Relaxed structures from a DFT study of these cases:
- C on O's site with added H near the interface of amorphous Al2O3 on amorphous InGaZn4O7
- C on O's site near the interface of amorphous Al2O3 on amorphous InGaZn4O7

They can include metastable forms and reference structures, such as a clean host or a free molecule. Learned potentials proposed many of the starting structures, and made any amorphous part.

A periodic cell (Al52CGa11In11O154Zn44, charge +4), relaxed in r2SCAN:
273
Lattice="11 0 0 0 11 0 0 0 25.5228" pbc="T T T"
Zn 3.551 4.311 0.01
Zn 0.592 1.284 0.149
O 5.492 3.798 0.12
O 8.611 7.739 0.213
Al 10.728 4.519 0.315
Zn 2.352 6.899 0.295
Zn 10.569 7.851 0.412
Zn 5.122 8.653 0.405
Ga 6.675 0.488 0.493
O 7.053 9.722 0.594
In 7.62 5.834 0.657
O 3.226 8.783 0.784
Zn 8.629 2.34 1.335
O 3.008 5.544 1.411
O 6.043 7.211 1.441
O 3.946 1.87 1.649
O 10.425 1.563 1.762
O 7.761 4.003 2.013
O 6.886 1.376 2.088
O 10.846 4.437 2.11
O 0.842 7.598 2.107
In 5.719 3.207 2.195
In 7.725 8.462 2.163
Zn 4.456 6.544 2.321
Zn 1.323 5.694 2.487
O 8.697 6.618 2.612
Zn 2.342 8.864 2.587
Zn 10.603 10.89 2.659
O 1.629 10.68 2.934
Ga 3.029 0.949 2.96
O 9.504 9.36 3.02
Zn 0.31 2.761 3.134
O 4.926 4.92 3.246
Zn 10.449 7.661 3.484
In 8.896 4.812 3.614
O 3.791 7.907 3.619
O 6.92 9.612 3.718
O 4.352 0.001 3.838
Zn 6.276 0.66 3.8
O 2.144 2.401 3.78
O 5.456 2.552 4.302
O 1.912 5.449 4.37
In 3.451 3.873 4.474
Zn 5.191 9.032 4.457
Ga 8.627 10.077 4.646
O 10.236 0.25 4.723
O 10.149 3.392 4.67
Zn 5.734 5.863 4.757
O 1.005 8.457 4.876
Zn 1.01 10.443 4.878
Zn 2.624 7.202 5.032
O 9.924 6.408 5.057
O 7.634 0.546 5.335
O 7.528 5.077 5.26
O 6.35 7.468 5.608
Zn 4.162 0.636 5.668
In 0.332 4.867 5.674
Zn 9.404 1.67 5.859
Ga 8.131 6.92 5.9
O 8.929 8.763 5.942
O 4.592 4.744 5.952
O 2.309 0.18 6.133
In 6.4 3.316 6.092
O 4.784 9.785 6.297
In 10.807 7.994 6.539
O 1.686 3.562 6.594
O 3.274 7.505 6.843
Zn 6.532 10.989 6.824
O 5.284 1.567 6.92
Zn 2.806 9.425 6.911
Zn 1.501 1.657 6.961
O 8.225 2.658 7.122
Zn 5.415 8.244 7.278
O 0.5 6.154 7.417
O 10.696 1.377 7.563
Zn 4.485 5.437 7.727
O 8.65 6.909 7.74
O 1.007 9.126 7.831
O 5.83 3.981 8.177
Zn 2.13 7.033 8.336
O 6.781 9.83 8.293
Zn 4.482 2.463 8.448
Ga 1.768 3.925 8.401
Zn 9.78 2.808 8.535
Zn 0.164 10.745 8.538
O 5.542 6.821 8.575
O 2.589 2.269 8.809
Zn 7.182 2.742 8.807
Zn 10.065 5.761 8.828
O 2.954 5.182 8.943
Zn 7.146 5.827 8.903
In 8.384 8.702 8.904
O 8.503 4.588 9.348
O 0.203 4.017 9.371
O 9.547 10.262 9.647
O 5.692 1.763 9.887
O 4.566 9.364 9.87
Zn 5.822 10.778 9.874
O 8.627 2.217 10.11
O 10.479 7.154 10.148
O 2.58 7.463 10.181
O 1.272 10.995 10.161
O 7.509 7.44 10.333
Zn 5.575 7.813 10.287
In 2.766 9.607 10.748
Ga 8.628 0.52 10.807
In 2.175 1.788 10.873
Zn 3.065 5.218 10.899
Ga 8.311 3.853 11.131
Ga 1.008 7.277 11.114
Zn 10.76 10.06 11.331
O 7.121 10.697 11.291
Ga 5.357 2.764 11.403
O 3.636 3.426 11.391
Zn 0.188 4.432 11.357
O 6.498 4.251 11.455
Zn 8.998 7.135 11.546
O 3.529 0.39 11.697
O 9.44 5.159 11.857
O 1.143 8.879 12.002
O 9.865 0.555 12.143
O 0.73 2.73 12.093
O 1.518 5.741 12.099
O 5.444 7.18 12.325
O 9.324 8.811 12.48
Zn 7.479 9.479 12.728
O 8.407 2.772 12.837
Zn 6.634 5.471 12.969
C 5.969 8.096 13.029
O 5.609 1.804 13.075
Ga 10.155 2.12 13.089
Al 4.145 0.669 13.3
Zn 10.82 8.735 13.662
Zn 9.555 5.494 13.834
O 7.949 6.552 13.871
O 2.806 7.538 13.885
Zn 1.556 2.79 14.038
Al 1.753 6.083 13.992
Ga 7.092 2.513 14.095
O 3.145 1.748 14.171
Zn 4.289 3.318 14.248
O 0.051 6.844 14.193
O 4.207 10.129 14.184
O 10.531 3.931 14.266
O 2.728 4.529 14.288
O 6.201 4.183 14.378
O 5.744 7.979 14.353
O 0.037 1.517 14.541
Al 2.722 9.163 14.629
O 1.131 9.855 14.585
O 7.12 10.263 14.596
Zn 4.145 7.073 15.199
Al 7.541 7.456 15.379
Al 5.575 9.756 15.36
Al 0.301 0.126 15.494
O 7.734 1.747 15.656
Al 8.066 0.023 15.864
O 1.589 5.984 15.901
O 9.71 10.379 15.859
Al 10.686 3.681 16.002
Al 10.977 6.78 16.04
O 9.163 7.75 16.083
O 4.834 3.129 16.177
O 1.426 3.206 16.249
Al 2.619 4.551 16.199
Al 5.979 4.605 16.181
O 3.317 8.699 16.249
O 4.235 5.574 16.287
O 6.659 6.287 16.331
O 5.337 0.021 16.634
O 10.083 5.33 16.565
O 6.526 8.718 16.626
O 0.932 0.478 17.017
O 7.492 4.042 17.012
O 0.492 8.263 16.973
Al 9.899 9.048 17.025
Al 4.912 1.696 17.169
O 9.838 2.773 17.198
Al 1.655 1.931 17.53
Al 8.018 2.357 17.496
Al 2.148 8.627 17.629
Al 8.68 5.187 17.652
O 7.796 10.939 17.663
O 3.335 1.461 17.931
Al 6.498 7.299 17.925
O 2.958 4.437 18.024
Al 3.712 5.986 17.99
Al 6.186 10.167 18.041
O 6.261 2.214 18.23
O 2.617 7.189 18.531
O 7.904 6.472 18.603
O 5.262 6.232 18.655
O 9.556 9.384 18.705
O 2.333 9.937 18.767
O 1.112 2.769 18.98
O 5.944 8.675 19.019
O 8.835 1.802 19.094
Al 10.252 2.943 19.123
Al 3.415 0.247 19.236
O 9.298 4.47 19.169
Al 9.034 0.065 19.291
O 5.185 0.047 19.351
Al 2.502 3.952 19.701
Al 5.896 2.962 19.764
O 1.172 5.268 20.009
O 4.075 2.981 20.144
O 0.797 8.334 20.1
Al 10.071 8.411 20.084
O 6.628 4.524 20.187
Al 8.304 5.516 20.225
O 10.743 0.197 20.251
Al 2.037 6.938 20.291
Al 5.357 5.723 20.351
Al 1.252 10.066 20.373
O 9.449 6.891 20.516
O 7.805 10.671 20.54
O 3.638 5.481 20.604
Al 5.073 8.522 20.585
O 2.52 0.318 20.755
Al 6.179 0.224 20.931
O 3.346 8.241 20.943
O 10.545 2.988 20.963
O 6.053 1.958 21.194
O 5.95 7.092 21.255
Al 0.51 4.402 21.384
O 9.583 9.111 21.647
Al 10.79 1.38 21.662
O 5.344 9.854 21.67
Al 4.433 2.515 21.874
O 2.155 3.752 21.902
O 8.393 5.517 22.077
O 1.857 6.584 22.105
Al 9.07 7.252 22.231
Al 8.466 10.397 22.235
O 1.018 9.981 22.333
Al 2.409 0.236 22.549
O 9.265 1.061 22.485
Al 3.291 5.28 22.481
O 4.042 1.042 22.742
Al 2.998 8.012 22.729
O 4.767 4.041 22.766
O 1.136 1.548 22.886
O 6.881 0.224 22.968
O 10.797 4.79 22.961
O 7.681 7.91 23.049
O 4.241 6.768 23.138
Al 6.015 7.194 23.151
O 10.475 7.449 23.315
O 7.576 3.329 23.389
Al 8.981 4.522 23.364
Al 10.683 9.261 23.381
Al 5.108 10.468 23.397
Al 7.926 1.603 23.506
O 3.303 9.774 23.48
Al 0.849 6.303 23.649
Al 1.665 3.197 23.688
O 9.037 9.908 23.904
Al 6.071 4.175 23.999
O 2.297 5.009 24.027
O 5.79 8.816 24.129
O 6.558 5.837 24.249
O 1.971 7.809 24.205
O 3.066 2.675 24.644
Al 7.768 8.871 24.587
O 0.435 3.107 25.049
Al 2.163 9.525 25.002
O 5.08 0.351 25.078
O 9.107 4.687 25.136
O 0.351 9.5 25.093
O 8.044 1.436 25.236
O 0.413 6.088 25.434
O 2.22 0.278 25.484
Al 3.655 1.317 25.509

A periodic cell (Al52CGa11In11O154Zn44, charge +4), relaxed in r2SCAN:
273
Lattice="11 0 0 0 11 0 0 0 25.5228" pbc="T T T"
O 2.219 0.278 0.012
Al 3.654 1.317 0.02
O 5.499 3.76 0.133
Zn 3.584 4.291 0.071
Zn 2.483 6.804 0.114
Zn 0.584 1.288 0.168
Al 10.713 4.561 0.318
O 8.63 7.785 0.264
Zn 5.14 8.675 0.413
Ga 6.683 0.489 0.507
Zn 10.599 7.873 0.461
O 7.046 9.722 0.639
In 7.623 5.871 0.666
O 3.234 8.758 0.771
Zn 8.669 2.282 1.376
O 3.016 5.578 1.418
O 6.053 7.238 1.484
O 3.98 1.823 1.692
O 10.458 1.514 1.826
O 7.791 3.969 1.981
O 6.929 1.335 2.124
O 10.856 4.444 2.12
In 5.761 3.159 2.195
O 0.8 7.618 2.165
In 7.751 8.478 2.226
Zn 4.46 6.556 2.339
Zn 1.338 5.739 2.467
Zn 2.341 8.831 2.549
O 8.686 6.592 2.638
Zn 10.637 10.879 2.821
Ga 3.066 0.907 3.002
O 1.673 10.633 3.039
Zn 0.372 2.749 3.134
O 4.911 4.867 3.184
O 9.502 9.341 3.194
In 8.982 4.744 3.535
Zn 10.457 7.647 3.562
O 3.795 7.914 3.644
O 2.181 2.36 3.815
O 6.966 9.6 3.818
Zn 6.354 0.649 3.863
O 4.396 10.967 3.893
O 5.505 2.52 4.3
O 1.923 5.439 4.373
Zn 5.186 9.078 4.403
In 3.469 3.852 4.482
Zn 5.835 5.721 4.633
O 10.213 3.371 4.669
O 10.327 0.196 4.845
Ga 8.67 10.038 4.833
O 0.959 8.4 4.943
Zn 2.599 7.227 5.046
Zn 1.124 10.36 5.01
O 9.911 6.407 5.112
O 7.588 4.869 5.195
O 7.679 0.537 5.423
O 6.516 7.302 5.479
Zn 4.198 0.506 5.732
In 0.372 4.83 5.693
Zn 9.461 1.643 5.907
O 4.648 4.737 5.915
Ga 8.177 6.581 5.919
In 6.433 3.217 6.104
O 2.412 0.008 6.328
O 8.979 8.895 6.351
O 5.061 9.704 6.376
O 1.712 3.473 6.596
In 10.876 7.982 6.66
O 3.299 7.487 6.841
O 5.258 1.535 6.931
Zn 5.3 7.855 6.922
Zn 6.575 0.012 6.967
Zn 1.565 1.56 6.996
O 8.286 2.635 7.159
O 0.501 6.094 7.435
Zn 3.128 9.446 7.42
O 10.761 1.246 7.599
Zn 4.475 5.311 7.729
O 8.582 6.686 7.731
O 1.163 8.985 8.03
O 5.82 3.918 8.159
Ga 1.752 3.821 8.41
Zn 2.145 6.964 8.354
Zn 4.479 2.418 8.47
O 5.517 6.783 8.507
Zn 9.799 2.601 8.605
In 8.296 8.687 8.552
Zn 0.222 10.635 8.588
O 7.116 10.447 8.701
Zn 7.212 2.771 8.844
Zn 10.014 5.629 8.849
O 2.591 2.185 8.857
O 2.935 5.097 8.913
Zn 7.114 5.809 8.983
O 0.151 3.926 9.311
O 4.264 9.442 9.322
O 8.398 4.484 9.435
O 9.58 10.007 9.561
O 5.66 1.781 9.94
Zn 5.552 8.04 10.03
O 8.58 2.028 10.126
Zn 5.466 10.817 10.066
O 10.461 7.01 10.156
O 7.469 7.523 10.169
O 2.599 7.287 10.262
O 1.217 10.945 10.276
Ga 8.263 0.179 10.362
In 2.659 9.455 10.672
In 2.238 1.673 10.944
Zn 3.059 5.205 10.88
Ga 8.3 3.728 11.195
Ga 0.966 7.106 11.152
Zn 0.176 4.26 11.311
Zn 10.586 9.833 11.261
O 3.597 3.387 11.389
O 6.872 10.489 11.356
O 3.715 0.153 11.539
Ga 5.326 2.749 11.45
Zn 8.898 7.065 11.459
O 6.495 4.178 11.55
O 9.475 5.036 11.818
O 0.549 2.481 11.942
O 1.059 8.76 11.937
O 9.394 0.175 12.002
O 5.14 7.789 12.017
O 1.462 5.563 12.1
O 9.261 8.604 12.584
Ga 10.051 1.659 12.767
O 8.502 2.726 12.918
Zn 7.821 9.874 12.907
O 5.578 1.734 13.126
Zn 6.497 5.387 13.068
C 5.584 7.388 13.111
Al 4.141 0.484 13.213
Zn 10.855 8.658 13.642
O 2.992 1.662 13.752
Zn 9.682 5.288 13.767
O 8.055 6.217 13.786
O 6.335 8.145 13.874
Al 1.547 5.766 14.048
O 2.648 7.336 13.984
Ga 7.139 2.44 14.132
Zn 1.368 2.616 14.074
Zn 4.253 3.099 14.169
O 0.043 6.833 14.246
O 4.167 10.005 14.212
O 10.88 1.359 14.332
O 0.199 4.248 14.315
O 3.006 4.613 14.254
Zn 4.219 6.302 14.268
O 6.189 4.039 14.448
O 1.141 9.772 14.567
O 7.066 10.506 14.626
Al 2.704 8.945 14.757
Al 7.628 7.328 15.084
Al 0.277 0.075 15.419
Al 5.532 9.905 15.387
O 7.817 1.83 15.749
O 9.03 7.925 15.939
O 9.673 10.461 15.903
Al 8.038 0.097 15.972
O 1.46 5.669 16.032
Al 0.03 6.857 16.04
O 4.306 5.727 16.137
O 1.67 3.107 16.165
O 4.584 3.229 16.192
Al 0.109 4.138 16.152
Al 2.959 4.383 16.197
Al 5.957 4.729 16.153
O 6.705 6.398 16.223
O 3.171 8.711 16.403
O 9.987 5.559 16.547
O 5.302 0.21 16.603
O 6.215 8.849 16.636
O 0.966 0.481 16.901
O 7.465 4.172 16.971
O 0.395 8.306 16.995
Al 9.785 9.081 17.008
O 10.043 3.096 17.122
Al 4.88 1.813 17.236
Al 8.139 2.58 17.417
Al 1.653 1.91 17.496
Al 8.623 5.337 17.623
Al 3.633 6.292 17.728
Al 2.02 8.751 17.712
O 7.729 10.863 17.713
Al 6.442 7.436 17.823
O 3.314 1.51 17.983
O 3.088 4.634 17.992
Al 6.074 10.212 18.021
O 6.266 2.36 18.215
O 5.154 6.421 18.55
O 7.822 6.586 18.572
O 2.49 7.272 18.559
O 9.559 9.433 18.707
O 2.228 10.055 18.845
O 8.972 1.835 18.86
O 1.163 2.886 18.887
Al 10.313 3.08 19.041
O 9.208 4.532 19.131
O 5.977 8.765 19.071
Al 9.002 0.112 19.241
O 5.138 0.129 19.348
Al 3.366 0.325 19.3
Al 2.554 4.089 19.59
Al 5.849 3.065 19.76
O 1.175 5.285 20.017
O 4.032 3.057 20.134
O 6.551 4.648 20.131
Al 10.043 8.47 20.092
Al 8.235 5.593 20.201
Al 5.286 5.862 20.231
O 0.766 8.384 20.168
O 10.712 0.243 20.281
Al 2.028 6.976 20.307
Al 1.208 10.127 20.44
O 9.393 6.951 20.492
O 7.813 10.83 20.548
O 3.614 5.544 20.633
Al 5.078 8.6 20.6
O 2.485 0.394 20.822
Al 6.163 0.316 20.914
O 10.577 3.03 20.896
O 3.343 8.301 20.955
O 6.002 2.045 21.184
O 5.915 7.146 21.258
Al 0.562 4.402 21.402
Al 10.78 1.441 21.661
O 9.521 9.156 21.652
O 5.34 9.945 21.672
Al 4.364 2.588 21.877
O 2.177 3.782 22.007
O 8.377 5.547 22.058
O 1.845 6.61 22.12
Al 9.041 7.293 22.218
Al 8.462 10.491 22.235
O 0.985 10.034 22.381
O 9.269 1.143 22.517
Al 3.296 5.32 22.509
Al 2.386 0.295 22.604
Al 2.983 8.067 22.726
O 4.018 1.115 22.787
O 4.744 4.077 22.809
O 1.101 1.6 22.929
O 6.875 0.301 22.978
O 10.8 4.808 22.961
O 7.674 7.889 23.105
O 4.218 6.828 23.177
Al 5.996 7.22 23.162
O 10.448 7.486 23.303
O 7.574 3.376 23.41
Al 8.973 4.57 23.353
Al 10.654 9.297 23.412
Al 5.107 10.528 23.403
Al 7.923 1.657 23.539
O 3.294 9.822 23.495
Al 0.81 6.346 23.641
Al 1.649 3.237 23.745
O 9.007 9.952 23.909
Al 6.059 4.195 24.017
O 2.316 5.077 24.093
O 5.794 8.868 24.132
O 1.933 7.865 24.187
O 6.507 5.864 24.294
Al 7.769 8.888 24.61
O 3.016 2.69 24.735
Al 2.15 9.535 25.021
O 5.086 0.374 25.097
O 0.403 3.128 25.09
O 9.106 4.764 25.122
O 0.331 9.53 25.123
O 8.048 1.452 25.263
O 0.417 6.123 25.444

A periodic cell (Al52CGa11In11O154Zn44, charge +3, net moment 1 μB), relaxed in r2SCAN:
273
Lattice="11 0 0 0 11 0 0 0 25.5228" pbc="T T T"
Al 3.56 1.32 0.017
Zn 3.488 4.382 0.05
Zn 0.511 1.349 0.085
O 5.492 3.948 0.151
Al 10.627 4.566 0.326
O 8.503 7.6 0.275
Zn 2.249 6.943 0.362
Zn 5.096 8.63 0.434
Ga 6.621 0.444 0.533
In 7.339 5.67 0.534
Zn 10.499 7.885 0.467
O 6.982 9.665 0.647
O 3.203 8.817 0.762
Zn 8.527 2.407 1.368
O 2.899 5.565 1.469
O 5.993 7.12 1.489
O 10.346 1.635 1.702
O 3.776 1.898 1.675
O 7.641 4.083 2.038
O 6.756 1.399 2.121
O 10.745 4.475 2.111
O 0.843 7.693 2.13
In 5.544 3.18 2.246
In 7.753 8.311 2.18
Zn 4.384 6.472 2.398
Zn 1.166 5.771 2.532
Zn 10.698 10.94 2.513
Zn 2.441 8.954 2.576
O 9.477 9.505 2.796
O 1.635 10.705 2.958
Ga 3.07 1.031 3.149
Zn 0.2 2.794 3.113
O 8.857 6.787 3.245
O 4.777 4.842 3.332
Zn 10.46 7.898 3.568
Zn 6.141 0.437 3.691
O 3.717 7.839 3.657
O 6.929 9.523 3.656
O 4.293 10.726 3.705
In 8.759 4.768 3.752
O 1.911 2.301 4.027
O 4.744 2.311 4.175
O 1.688 5.53 4.443
Zn 5.297 8.736 4.382
Ga 8.625 10.206 4.431
O 10.227 0.311 4.621
In 3.169 3.95 4.569
O 10.16 3.414 4.703
Zn 0.936 10.321 4.841
Zn 5.778 5.517 4.881
O 7.193 4.14 5.05
O 0.738 8.367 5.027
Zn 2.442 7.303 5.067
O 7.532 0.597 5.207
O 6.392 7.177 5.539
Zn 4.119 0.075 5.621
O 9.079 8.816 5.582
Zn 9.42 1.696 5.751
In 5.803 2.856 5.93
In 0.194 4.94 5.864
O 9.149 5.735 5.954
O 2.257 0.015 6.083
O 4.434 4.61 6.077
Ga 8.131 7.318 6.076
Zn 1.407 1.743 6.197
O 5.239 9.531 6.182
O 1.696 3.62 6.635
O 3.137 7.743 6.818
Zn 6.604 10.778 6.753
O 5.061 1.21 6.909
In 10.705 8.3 6.923
Zn 8.014 4.381 7.005
Zn 5.107 7.864 7.107
O 8.551 2.511 7.248
O 10.984 1.355 7.444
Zn 2.716 9.59 7.435
O 0.526 6.37 7.46
O 6.285 3.691 7.865
O 8.717 7.723 7.902
Zn 4.801 4.936 8.004
O 0.916 9.319 8.198
Zn 2.336 6.818 8.3
Zn 10.028 2.622 8.539
Ga 1.876 3.738 8.48
O 5.51 6.666 8.48
Zn 4.078 1.244 8.566
Zn 7.095 1.959 8.566
O 7.053 10.752 8.592
Zn 0.316 0.056 8.791
O 3.892 10.289 8.849
Zn 10.259 5.892 8.869
O 8.521 5.015 8.973
O 3.05 5.076 9.012
Zn 7.256 6.506 9.087
O 2.616 2.257 9.225
O 0.223 4.015 9.311
In 8.226 9.23 9.406
O 5.594 1.691 9.892
O 9.727 10.544 9.917
O 8.612 2.302 10.028
O 2.626 7.649 10.04
Zn 5.665 10.699 10.171
O 1.307 0.205 10.534
Ga 8.262 4.06 10.545
In 2.743 9.688 10.503
O 10.686 6.698 10.575
O 7.69 7.637 10.558
Ga 8.658 0.728 11.007
Zn 3.389 5.195 10.971
Ga 1.26 7.297 11.211
In 2.16 1.972 11.268
O 6.602 4.192 11.345
Zn 0.189 4.621 11.303
C 4.699 6.733 11.308
O 7.289 10.536 11.322
Ga 5.484 2.736 11.353
O 5.233 7.669 11.62
Zn 10.878 10.247 11.62
O 4.269 10.574 11.571
O 3.829 3.468 11.71
O 9.29 4.901 11.836
Zn 9.034 7.066 11.77
O 1.221 8.901 12.072
O 0.566 2.948 12.209
O 1.83 5.787 12.168
O 9.791 0.615 12.409
O 9.392 8.71 12.82
Zn 7.673 9.63 12.996
Al 4.214 0.367 13.104
O 5.519 1.67 13.062
O 8.243 2.621 13.078
Zn 7.49 4.55 13.13
O 2.826 1.409 13.21
Ga 10.076 2.262 13.285
O 8.153 6.282 13.753
Zn 0.025 8.64 13.761
Zn 4.302 3.245 13.865
Zn 9.903 5.555 13.867
Al 2.123 6.029 14.035
O 3.229 7.457 14.022
Zn 1.589 2.636 14.149
O 6.442 8.477 14.221
Ga 7.011 1.985 14.27
O 2.684 4.338 14.271
O 0.42 6.735 14.367
O 4.241 10.142 14.381
O 6.215 3.869 14.496
O 10.373 3.856 14.461
O 0.117 1.423 14.568
O 7.158 10.912 14.608
O 1.269 9.729 14.77
Al 2.894 9.041 14.855
Zn 4.889 7.103 14.966
Al 7.704 7.447 15.005
Al 5.782 9.902 15.316
Al 0.335 0.042 15.556
O 4.144 2.776 15.836
O 7.854 1.888 15.942
O 9.703 10.364 15.942
Al 6.152 4.799 16.035
O 6.56 6.551 16.027
O 9.075 7.75 16.043
Al 8.154 0.177 16.11
Al 2.973 4.177 16.144
O 4.439 5.397 16.052
O 2.057 5.963 16.114
Al 10.744 3.732 16.155
Al 0.448 6.685 16.211
O 1.437 3.164 16.288
O 3.312 8.553 16.486
O 5.343 0.17 16.631
O 10.336 5.429 16.728
O 6.42 8.971 16.732
O 7.595 4.325 16.954
Al 9.838 8.957 17.039
O 0.882 0.458 17.1
Al 4.737 1.75 17.108
O 0.48 8.245 17.055
O 9.852 2.904 17.349
Al 3.47 6.188 17.519
Al 1.569 1.924 17.614
Al 7.977 2.631 17.578
Al 8.799 5.42 17.671
Al 6.393 7.508 17.83
Al 2.106 8.687 17.784
O 7.746 10.98 17.829
O 3.244 1.49 18.022
O 3.115 4.484 17.972
O 6.075 2.537 18.07
Al 6.087 10.268 18.057
O 5.036 6.467 18.393
O 7.779 6.607 18.489
O 2.457 7.167 18.582
O 9.537 9.442 18.707
O 2.303 10 18.895
O 1.062 2.872 19.007
O 5.879 8.798 19.079
O 8.711 1.928 19.156
Al 10.181 3.052 19.197
O 9.205 4.603 19.209
Al 8.942 0.148 19.305
Al 3.369 0.337 19.346
O 5.148 0.196 19.382
Al 2.485 4.08 19.586
Al 5.718 3.072 19.716
O 1.102 5.282 20.027
O 6.443 4.672 20.052
Al 5.172 5.898 20.079
Al 9.994 8.511 20.119
O 3.934 3.016 20.154
Al 8.116 5.627 20.198
O 0.719 8.38 20.172
O 10.676 0.259 20.294
Al 1.986 6.947 20.312
O 9.23 7.034 20.477
Al 1.192 10.115 20.453
O 3.544 5.53 20.6
Al 4.995 8.615 20.598
O 7.771 10.751 20.611
O 2.443 0.393 20.849
Al 6.141 0.321 20.964
O 10.48 3.026 21.016
O 3.275 8.297 20.969
O 5.958 2.065 21.156
O 5.846 7.13 21.169
Al 0.502 4.408 21.423
Al 10.733 1.416 21.72
O 9.537 9.178 21.712
O 5.283 9.939 21.686
Al 4.31 2.555 21.867
O 2.111 3.786 22.001
O 8.335 5.532 22.037
O 1.79 6.611 22.125
Al 8.999 7.273 22.226
Al 8.396 10.438 22.296
O 0.942 10.039 22.405
Al 3.24 5.314 22.485
Al 2.338 0.289 22.639
O 9.23 1.082 22.588
Al 2.928 8.042 22.743
O 3.982 1.095 22.8
O 4.661 4.05 22.777
O 6.806 0.298 22.992
O 1.066 1.603 22.959
O 10.737 4.841 22.969
O 7.606 7.91 23.043
O 4.176 6.808 23.123
Al 5.933 7.214 23.069
Al 8.925 4.541 23.328
O 10.398 7.468 23.317
O 7.505 3.348 23.381
Al 10.591 9.281 23.41
Al 5.041 10.507 23.424
O 3.251 9.793 23.492
Al 7.865 1.637 23.564
Al 1.637 3.264 23.743
Al 0.785 6.338 23.672
Al 5.977 4.173 23.94
O 8.924 9.892 23.974
O 2.254 5.08 24.077
O 6.463 5.839 24.127
O 5.737 8.826 24.135
O 1.906 7.833 24.227
Al 7.677 8.811 24.625
O 3.032 2.731 24.71
Al 2.091 9.534 24.999
O 5.01 0.364 25.13
O 0.384 3.186 25.06
O 9.01 4.683 25.113
O 0.268 9.502 25.124
O 7.944 1.463 25.292
O 2.121 0.304 25.393
O 0.317 6.136 25.457
